Computed values

* amorphous HfO2 with 6.7 F per nm², MoO2Cl2 adsorbed on a full inhibitor layer of (dimethylamino)trimethylsilane (bound by SiMe3(NMe2) + F* → C2H6N* + SiC3H9F; 2.5 per nm²), 1.19 nm² cell, gas at 10 Pa: transition-state theory on optB88-vdW//r2SCAN+rVV10 (remark: not checked against measurements; one patch of a glass that a learned potential made; the slab has a lower form; with estimated vibrations) common logarithm of the fraction of sites occupied by the intact molecule at equilibrium at 400 °C, disregarding reactions -5.4
* amorphous SiO2 with 4.1 OH per nm², reaction O-H* + Cu(hfac)2 → O-Cu(hfac)* + Hhfac (Cu(hfac)2 = bis(hexafluoroacetylacetonato)copper) at a full inhibitor layer of (dimethylamino)trimethylsilane (bound by SiMe3(NMe2) + H* → SiC3H9* + C2H7N; 2.8 per nm²), less one molecule per cell,, 1.45 nm² cell: optB88-vdW//r2SCAN+rVV10 (remark: not checked against measurements; one patch of a glass that a learned potential made; the slab has a lower form) ΔE_rxn (separated reactants → adsorbed products) -0.25 eV, energy of the separated products relative to the separated reactants 0.58 eV